DFT-HSE06 run on intermetallic Zr2AgAl in No. 123 finished: elastic constant C13 = 93.93 GPa, elastic constant C33 = 150.9 GPa, elastic constant C44 = 77.72 GPa, ν_VRH = 0.339, longitudinal sound velocity vl (polycrystalline) = 4.870 km/s, transverse acoustic velocity vT in polycrystalline form = 2.404 km/s
rev-vdW-DF2 run on ZnGeSe2 in No. 156 finished: elastic constant C13 = 29.33 GPa, elastic constant C33 = 70.47 GPa, elastic constant C44 = 22.47 GPa, ν_VRH = 0.284
HISS run on CaInGeH in No. 156 finished: elastic constant C13 = 18.72 GPa, elastic constant C33 = 55.80 GPa, elastic constant C44 = 27.71 GPa, ν_VRH = 0.216, longitudinal sound velocity vl (polycrystalline) = 4.411 km/s, transverse acoustic velocity vT in polycrystalline form = 2.653 km/s
DFT-PBEsol run on Ga2AsTe in R-3m finished: elastic constant C13 = 50.19 GPa, elastic constant C33 = 108.8 GPa, elastic constant C44 = 40.40 GPa, ν_VRH = 0.278, longitudinal sound velocity vl (polycrystalline) = 4.213 km/s, transverse acoustic velocity vT in polycrystalline form = 2.336 km/s
DFT-PBEsol run on intermetallic HfZrZnGa in No. 119 finished: elastic constant C13 = 99.00 GPa, elastic constant C33 = 164.1 GPa, elastic constant C44 = 94.24 GPa, ν_VRH = 0.314, longitudinal sound velocity vl (polycrystalline) = 4.434 km/s, transverse acoustic velocity vT in polycrystalline form = 2.308 km/s
DFT-PBEsol run on rubidium potassium zinc oxide RbKZnO2 in No. 107 finished: elastic constant C13 = 23.50 GPa, elastic constant C33 = 80.53 GPa, elastic constant C44 = 9.16 GPa, ν_VRH = 0.311, longitudinal sound velocity vl (polycrystalline) = 3.724 km/s, transverse acoustic velocity vT in polycrystalline form = 1.951 km/s
DFT-PBEsol run on gold iridium sulfide AuIrS2 in No. 166 finished: elastic constant C13 = 108.6 GPa, elastic constant C33 = 342.0 GPa, elastic constant C44 = 20.86 GPa, ν_VRH = 0.368, longitudinal sound velocity vl (polycrystalline) = 4.316 km/s, transverse acoustic velocity vT in polycrystalline form = 1.970 km/s
DFT-HSE06 run on intermetallic MnAlSn in No. 107 finished: elastic constant C13 = 104.9 GPa, elastic constant C33 = 203.8 GPa, elastic constant C44 = 129.2 GPa, ν_VRH = 0.223, longitudinal sound velocity vl (polycrystalline) = 6.059 km/s, transverse acoustic velocity vT in polycrystalline form = 3.616 km/s
DFT-HSE06 run on potassium thallium iodide KTlI2 in No. 160 finished: elastic constant C13 = 9.25 GPa, elastic constant C33 = 24.04 GPa, elastic constant C44 = 7.10 GPa, ν_VRH = 0.310, longitudinal sound velocity vl (polycrystalline) = 2.068 km/s, transverse acoustic velocity vT in polycrystalline form = 1.085 km/s
DFT (LDA) run on In2Al3P5 in I-4m2 finished: elastic constant C13 = 62.60 GPa, elastic constant C33 = 116.7 GPa, elastic constant C44 = 54.10 GPa, ν_VRH = 0.280, estimated Vickers hardness (empirical correlation) = 6.338 GPa, longitudinal sound velocity vl (polycrystalline) = 6.231 km/s
DFT-PBEsol run on strontium iridium rhodium oxide SrIrRhO6 in No. 149 finished: elastic constant C13 = 60.10 GPa, elastic constant C33 = 84.81 GPa, elastic constant C44 = 36.56 GPa, maximum spin magnetic moment on a single atom = 0.481 μ_B, ν_VRH = 0.329, longitudinal sound velocity vl (polycrystalline) = 4.731 km/s
DFT-PBEsol run on magnesium hafnium carbide MgHf2C in No. 160 finished: elastic constant C13 = 35.86 GPa, elastic constant C33 = 178.7 GPa, elastic constant C44 = 11.70 GPa, ħω_p (directional average) = 3.715 eV, unscreened plasma energy in the basal plane = 4.188 eV, c-axis Drude plasma frequency = 2.515 eV
DFT-PBEsol run on barium cadmium selenide BaCdSe2 in No. 194 finished: elastic constant C13 = 36.01 GPa, elastic constant C33 = 86.95 GPa, elastic constant C44 = 19.14 GPa, ν_VRH = 0.349, longitudinal sound velocity vl (polycrystalline) = 3.497 km/s, transverse acoustic velocity vT in polycrystalline form = 1.685 km/s
DFT-HSE06 run on nickel copper arsenide NiCuAs2 in No. 164 finished: elastic constant C13 = 65.98 GPa, elastic constant C33 = 175.8 GPa, elastic constant C44 = 31.57 GPa, ν_VRH = 0.393, longitudinal sound velocity vl (polycrystalline) = 4.438 km/s, transverse acoustic velocity vT in polycrystalline form = 1.861 km/s
DFT-PBEsol run on CuSnAsSb in No. 160 finished: elastic constant C13 = 38.41 GPa, elastic constant C33 = 86.12 GPa, elastic constant C44 = 11.16 GPa, ħω_p (directional average) = 4.119 eV, unscreened plasma energy in the basal plane = 4.304 eV, c-axis Drude plasma frequency = 3.722 eV
DFT-r2SCAN run on barium metatantalate in No. 162 finished: elastic constant C13 = 51.86 GPa, elastic constant C33 = 95.55 GPa, elastic constant C44 = 31.54 GPa, ν_VRH = 0.321, longitudinal sound velocity vl (polycrystalline) = 4.639 km/s, transverse acoustic velocity vT in polycrystalline form = 2.382 km/s